First-principles data

MgZnO2 (R3m), (11-20) surface, 8.0 Å film by r²SCAN => electron affinity 3.23 eV
Mn2V2O7 (C2/m), P substituting for O (4-fold site), 1 in 21 by r²SCAN => net spin moment of the cell 29 μB, largest spin moment on one atom 3.866 μB